We ran DFT (r2SCAN) on a (10-10) film of CuIn (about 11 Å thick, with aluminum in place of the outermost indium) and found that its work function is 4.5 eV.
We ran r²SCAN+D3(BJ) on a sheet of Ni5AlSe2 (space group I4/mmm) (layer count 1) and found that its work function is 4.9 eV.
We ran PBEsol+SOC on a (0001) film of EuHg3 (about 8 Å thick, with Y for the outermost Eu) and found that its work function is 4.2 eV.
When the (100) surface plane of TaNi5 (space group C2/m) (15.2 Å thick film) is calculated with hybrid DFT (HSE06), the work function is 4.5 eV.
We ran HSEsol on a sheet of niobium disulphide (NbS2) (space group P-6m2) (number of layers: 4) and found that its work function is 6.4 eV.
We ran BLYP on the (001) surface plane of NbNiAs (space group Pnma) (7.2 Å thick film) and found that its work function is 3.4 eV.
When the (110) surface of NbPd (space group P4/mmm) (11.8 Å film) is calculated with TASK, the work function is 3.8 eV.
We ran PBEsol+SOC on the (11-20) surface of SrCoNi2 (space group R-3m) (4.0 Å film) and found that its work function is 3.9 eV.
We ran r²SCAN+SOC on the (100) surface of TiMo2Al2 (space group P4/mbm) (10.1 Å film) and found that its work function is 4.2 eV.
We ran DFT (r2SCAN) on the (100) surface of Zr6MoAg (space group C2/m) (11.6 Å film) and found that its work function is 3.9 eV.
We ran hybrid DFT (HSE06) on the (001) surface plane of V2Pt (space group Fmmm) (5.9 Å thick film) and found that its work function is 4.7 eV.
When the (110) surface plane of Sc5Co4Cu (space group P4/mmm) (8.7 Å thick film) is calculated with hybrid DFT (HSE06), the work function is 3.7 eV.